Calculated properties

At the MACE-MPA-0 (machine-learned potential) level, Nb2Rh2In (I4/mmm) shows a formation energy per atom of -0.4 eV/atom. At the DFT (r2SCAN) level, Ir1 Sb1 Te1 (P2$_{1}$/c) shows a formation energy per atom of -0.5 eV/atom. At the SevenNet-l3i5 (machine-learned potential) level, Os1 Pt3 Si4 Y2 (P$\bar{4}$m2) shows a formation energy per atom of -1.0 eV/atom. According to DFT (PBEsol), RuNi2Pt2Pd (P4/mmm) has a formation energy per atom of 0.0 eV/atom. At the rMS-RPBEl level, Mo1 O6 Ti1 Zr1 (Cm) (remark: doubtful: it includes the strain energy of another functional's geometry) shows a formation energy per atom of -2.5 eV/atom. At the DFT (PBEsol) level, Cs1 Fe1 Sb1 (P4/nmm) shows a formation energy per atom of 0.0 eV/atom. At the DFT (LDA) level, Mg1 Na2 S1 Se3 Sn1 (Cm) (remark: doubtful: it includes the strain energy of another functional's geometry) shows a formation energy per atom of -0.9 eV/atom. According to optPBE-vdW, Ni5CuSb2 (R-3m) (R-3m order with 50% unlike pairs) (remark: doubtful: it includes the strain energy of another functional's geometry) has a formation energy per atom of 0.0 eV/atom.